DFT results

According to LAK on r²SCAN geometries, an In atom (neighbours O at 2.06, 2.07, 2.23 and 2.26 Å; nearest metal In at 2.89 Å; 2.14 Å from the defect) with the most spin in its sphere at an O vacancy (charge +1; the missing O was bonded to 3 In; nearest metals In at 2.1 Å, In at 2.1 Å, In at 2.5 Å, Zn at 2.9 Å and In at 3.3 Å) in In-Ga-Zn oxide (amorphous, 4:2:3 metal atomic ratio) (remark: a learned potential made the glass; it may ionize in a larger cell; this form is never the stable one in HSE06) has a l = 0 component of the spin population in the atom's PAW augmentation sphere of 0.061 electrons, a spin-up minus spin-down p occupancy of the atom's PAW sphere of 0.027 electrons and a d component of the site-projected spin magnetisation (PAW sphere) of 0.012 electrons.

At the DD-r²SCAN level, the (Va_O + Va_Zn) complex in monoclinic ZnGaInO4 [P2/m] (no cation disorder, O site with first shell of 2 Ga + 2 Zn at mean distance 1.99 Å, net spin moment 1 μB in charge state +1 and 0 μB in charge state 0) (remark: one charge is never the lowest (negative U)) shows an ε(0/+) − Ev of 1.21 eV and a donor ionization energy (0/+) of 2.88 eV.

According to dielectric-dependent range-separated hybrid r²SCAN, P on S's site in free-standing monolayer GaS (remark: such values missed their lab check) has an ε(0/+) − Ev of 0.53 eV, a donor ionization energy (0/+) of 3.76 eV, an ε(+1/0) − E_vac of -6.80 eV, an acceptor ionization energy (-/0) of 1.92 eV, an Ec − ε(-/0) of 2.37 eV and an ε(0/-1) − E_vac of -5.42 eV.

At the r²SCAN+rVV10 level, single Ag adatom on a free-standing pristine GaSe monolayer (remark: this method missed its lab check) shows a binding energy at the most stable site, relative to the free atom (positive = bound) of 0.64 eV, an ETS (through-sheet penetration, free atom = 0) of 0.56 eV, a lowest-energy-site energy with respect to bulk silver of 2.53 eV and an energy change on moving one Ag atom from the bulk to the transition state for crossing the sheet of 3.72 eV.

At the rev-vdW-DF2 level, the surface reaction CH3NCH2* → CH3NCH* + H* on the Si-terminated IrSi(011) surface (axes b < a < c) (remark: not checked against measurements) shows a reaction energy relative to isolated adsorbed species, without coadsorbate interactions of -0.29 eV.

At the r²SCAN with HSE06 band edges + a polaron self-interaction correction level, an Al_Hf center in triclinic ZrHfO4 [P-1] (alloy with ordered site occupancies) (remark: a charge may not be stable; such peaks were too low in GaN; this method missed its lab check on levels) shows a photoluminescence peak energy for radiative recombination of a conduction-band electron with the defect in charge state 0 of 3.07 eV.

At the r²SCAN+rVV10 level, initially unpassivated aluminum (111) surface with nitrogen adsorbed to an areal density of 3.6 atoms/nm² (in-plane supercell area: 0.83 nm2) (remark: a rebuilt layer, which a real surface needn't reach; from a provisional projection) shows a mean ICOHP per N–Al bond, added N with 3 Al neighbours of -6.48 eV and an avg. N-Al bond order from ICOBI, added N on 3 Al of 0.78.

According to optB88-vdW//rev-vdW-DF2, bromine transfer from adsorbed SiH3Br to the Si-terminated TiSi(210) surface (b < c < a setting) to form adsorbed SiH3 (remark: the same calculation in rev-vdW-DF2 missed its lab check; it probably has a faster way to split) has an energy barrier for the surface reaction from the adsorbed initial state of 0.01 eV and a saddle-point energy with respect to the gaseous reactant of -1.49 eV.

At the HSE06 level, P42/nmc tetragonal Hf0.5Zr0.5O2 containing 12.5% tellurium on the metal sites (no applied stress, one SQS realization with cell contents Hf14Zr14Te4O64) (remark: the same calculation in r2SCAN+rVV10 missed its lab check; the tetragonal cell is distorted, and is tetragonal only on average; the cell is held, and may deform if free; functionals disagree widely) shows a mean static dielectric constant at fixed strain of 28.2, a smallest eigenvalue of the static εr tensor at zero strain change of 21.5, an intermediate principal static κ at fixed strain of 27.6 and a highest principal component of the static clamped-strain permittivity of 35.4.

At the transition-state theory on PBEsol with r²SCAN+rVV10's prefactor level, a single ruthenium adatom on Mo(110) whose surface layer is a quarter Sn (remark: not checked against measurements; the added element's arrangement is assumed) shows a Γ_hop per path in the easiest direction at 25 °C of 2.4e-10 s⁻¹, a Γ_hop per path in the easiest direction at 100 °C of 5.4e-06 s⁻¹, a Γ_hop per path in the easiest direction at 250 °C of 0.50 s⁻¹ and a Γ_hop per path in the easiest direction at 400 °C of 280 s⁻¹.

At the r²SCAN + T-matrix and Boltzmann transport level, a H_O center in monoclinic Ga2O3 (RTA solution at 300 K, 3-coordinated O site shared by two Ga tetrahedra, net charge +1, N_defect = 1×10^20 cm^-3, phonon–carrier scattering omitted) (remark: this method missed its lab check on dopants that give free carriers; the defect's scattering is probably a little low) shows a 50% accumulation frequency of the lattice thermal conductivity of 2.1 THz and a phonon mean free path at 50% cumulative thermal conductivity of 87 nm.

At the r2SCAN level, interstitial F at the coincidence interface of RuAl(110) with N-terminated TiN(111) (one solute atom per 1.64 nm², with TiN strained 1.7% and -1.2% to fit a 13:21 surface-cell match at 11.3° rotation) (remark: not checked against measurements; an idealized interface, with no sites tried inside the TiN; a lower, rearranged form isn't counted; the host has moments that may be an artifact) shows an interstitial-solute segregation energy to the RuAl fracture surface from bulk RuAl (negative for favorable segregation) of -4.50 eV.

According to r²SCAN+rVV10//rev-vdW-DF2, dissociation of adsorbed CHNH2 into CNH2* and H* on Al-terminated Al3Ta(110) (remark: not checked against measurements) has a reaction energy relative to isolated adsorbed species, without coadsorbate interactions of 0.87 eV.

At the rev-vdW-DF2 level, a single Cl adatom on bare cubic TaN(100), distorted (remark: the same calculation in r2SCAN+rVV10 missed its lab check on barriers; a soft, vacancy-free slab, unlike the real crystal) shows a lowest hopping diffusion barrier of 0.333 eV.

At the PBEsol level, wurtzite-structure AlN containing 25 at.% magnesium and 12.5 at.% tantalum relative to total cations ((0001) film, εxx = εyy = +1%, single SQS cell (Al30Mg12Ta6N48)) (remark: the same calculation in r2SCAN+rVV10 missed its lab check) shows a high-frequency dielectric constant perpendicular to the c axis of 5.21 and an ε∞ parallel to c of 5.66.

At the LAK on r²SCAN geometries level, a Zn atom (bonded to 4 O; 3.76 Å from the defect) at an O vacancy (charge 0; the missing O was bonded to 1 In, 1 Ga and 2 Zn; nearest metals Ga at 1.6 Å, Zn at 1.7 Å, In at 2.4 Å, Zn at 2.6 Å and Zn at 3.3 Å) in In-Ga-Zn oxide (amorphous, 1:1:4 metal atomic ratio) (remark: such values missed their lab check; a learned potential made the glass) shows a ⁶⁷Zn NQCC (C_Q) of -18.3 MHz.